Bi2IrTe5 (bismuth iridium telluride) (space group P-1) | r²SCAN+rVV10 | mass per unit volume 7.94 g/cm^3 | energy relative to the most stable decomposition products 66 meV per atom | crystal binding energy relative to isolated atoms 3.38 eV/atom
Ti7B3 (titanium boride) (space group P21/m) | DFT (r2SCAN) | mass per unit volume 4.58 g/cm^3 | energy relative to the most stable decomposition products 16 meV per atom | N(EF) 0.56 per eV per atom
Mg2Zn2SiN4 (space group P-1), non-spin-polarized | DFT (r2SCAN) | enthalpy of formation -0.66 eV/atom
AlSnN (aluminum tin nitride) (space group P-3m1) | r²SCAN+rVV10 | magnetic moment 0.00 Bohr magnetons per atom